Q: What does vdW-DF2 give for 2,2,6,6-tetramethyl-3,5-heptanedione (enol) adsorbed on Mo(110), with half a layer of O in threefold hollows (2×1) (adsorbed as the whole molecule, 0.55 per square nanometre) (remark: at best metastable, as a reacted form is lower in r2SCAN+rVV10)?
A: The shortest O_ads–Mo_surf bond distance is 2.39 Å.